Computed values

Crystal & Space group & System & Functional & Remark & Result & experiment \\
\hline
(100)-oriented SnCd$_2$SiAs$_4$ surface & I$\bar{4}$ & film thickness 6.0 Å & hybrid DFT (HSE06) & - & surface energy 0.58 J/m² & - \\
SnPd$_5$Si & P4/mmm & neutral missing Pd atom (VPd) (12-fold site), 28 atoms/cell & DFT (r2SCAN) & - & density of states within about 0.4 eV of the Fermi level 0.238 states/eV per atom & - \\
NiCaBa$_3$ & R$\bar{3}$m & substitutional Fe on the Ni site (FeNi), sublattice concentration 1/7 & DFT (r2SCAN) & - & substitution energy 1.30 eV & - \\
SC16 GaAs & Pa-3 & (001) surface, 10.4 Å film & DFT-PBEsol & - & electron affinity 4.22 eV & GaAs (F-43m): electron affinity = 4.07 eV (300 K) \\
(010)-oriented AlCuAg surface & P2$_1$/m & film thickness 11.0 Å & MACE-MPA-0 (machine-learned potential) & - & surface energy 0.84 J/m² & - \\
InGa2P2Sb & Imm2 & (010) surface, 8.2 Å film & hybrid DFT (HSE06) & - & theoretical smallest direct gap 1.047 eV & - \\
Zr2Al3 & P4/m & (110) surface, 4.7 Å film & hybrid DFT (HSE06) & doubtful: it includes the strain energy of another functional's geometry & surface energy 2.15 J/m² & - \\
AgSn4Sb5 & I4/mmm & neutral Sn-on-Ag antisite, 50-atom cell, from the pure elements & rSCAN & doubtful: it includes the strain energy of another functional's geometry & formation energy -0.71 eV & - \\
GaPdMg & P$\bar{6}$2m & - & DFT (r2SCAN) & - & formation energy -0.57 eV per atom & - \\
RuV$_5$Ge$_2$ & P$\bar{4}$m2 & substitutional Fe on the Ru site (Fe$_\text{Ru}$), sublattice concentration 1/4 & hybrid DFT (HSE06) & - & substitution energy 2.28 eV & - \\
ScPd14Ag & P4/mmm & neutral O interstitial, 32-atom cell & DFT (r2SCAN) & - & density of states within about 0.4 eV of the Fermi level 1.082 states/eV per atom & - \\
AlZn$_5$Ag$_2$ & I4/mmm & substitutional In on the Zn site (InZn) (next to 4 Ag, 2 Al and 6 Zn), sublattice concentration 1/20 & DFT (r2SCAN) & - & lattice constant a 5.590 Å; lattice constant c 7.983 Å; mean distance from the doped site to its 12 nearest neighbours 2.895 Å; change in volume per atom 2.860 % & - \\
RhCoTi & P2/c & - & DFT-PBEsol & - & theoretical band gap 0.00 eV & - \\
Ni$_2$La$_2$O$_5$ & C2/c & - & EV93 & doubtful: the moment doesn't fit the electron count, so bands are partly filled on this k-mesh & largest spin moment on one atom 1.464 μB & - \\
MoV & Pm$\bar{3}$m & substitutional Hf on the vanadium site (Hf$_\text{V}$), sublattice concentration 1/16 & TM & - & substitution energy 0.80 eV & - \\
AlGa$_3$Pt$_4$La$_2$ & P$\bar{4}$m2 & neutral missing Pt atom (VPt) (site 2 of 3), 30 atoms/cell & WC & - & density of states within about 0.4 eV of the Fermi level 0.641 states/eV per atom & - \\
(11$\bar{2}$0)-oriented SnAuPdSb surface & P3m1 & film thickness 4.2 Å & DFT-PBEsol & - & surface energy 0.74 J/m² & - \\
HfTeSCl$_2$ & Cm & - & rev-vdW-DF2 & - & median energy of the optical transitions 3.773 eV; energy of mixing from HfS2Cl2 and HfTe2Cl2 in the C2/m structure 1.786 meV/atom & - \\
NiMgO$_2$ & Pmmm & substitutional Fe on the Ni site (FeNi), sublattice concentration 1/8 & SOGGA11 & doubtful: the moment doesn't fit the electron count, so bands are partly filled on this k-mesh & net spin moment of the cell 2.216 μB; largest spin moment on one atom 3.377 μB & - \\
(110)-oriented NiCo$_3$Mn$_4$ surface & P4/mmm & film thickness 6.0 Å & DFT (r2SCAN) & - & mean distance to the nearest neighbour 2.457 Å; distance between the film's outermost nuclei 4.191 Å; shortest distance between two atoms 2.428 Å & - \\
RuN2 & Pnnm & - & optPBE-vdW & - & density of states within about 0.4 eV of the Fermi level 0.538 states/eV per atom & - \\
YScGa & P4/nmm & (100) surface, 8.5 Å film & DFT (LDA) & doubtful: it includes the strain energy of another functional's geometry & surface energy 1.37 J/m² & - \\
(100)-oriented InAu$_2$ surface & Cmc2$_1$ & film thickness 4.4 Å & DFT-PBEsol & doubtful: the cells may differ in a second way, such as a distortion that only some of them made, so their differences needn't come from the stated change & work function 4.36 eV & - \\
AuCuCs$_2$I$_6$ & I4/mmm & - & hybrid DFT (HSE06) & - & volume 43.6 Å³ per atom & - \\